Computed values

formula & case & functional & remark & result \\
\hline
CH3C(O)2CHC(CH3)O adsorbed on Ir(100) & - & rev-vdW-DF2 & this method missed its lab check & formation energy E_f with respect to gaseous CH₄, H₂O and H₂ 4.21 eV \\
CCCHCC on Al/Co-terminated CoAl(110) with 4.4 preadsorbed O atoms/nm² & A = 0.91 nm² & rev-vdW-DF2 & this method missed its lab check on clean surfaces; the layer rearranges into a lower form than its reference & reaction energy of formation from gaseous CH₄ and gaseous H₂ 6.85 eV; adsorption energy difference from the bare surface (positive if weaker) -0.08 eV \\